Calculated properties

Calculations on ordered SrPbSi0.25Ge0.75 [#6] with r²SCAN yield a mean distance from Si to its 9 nearest neighbours of 3.241 Å and a mean distance from Ge to its 9 nearest neighbours of 3.261 Å. Calculations on Ca2Mg2SiGe [Imma] with HSE yield a mean distance from Si to its 9 nearest neighbours of 3.005 Å.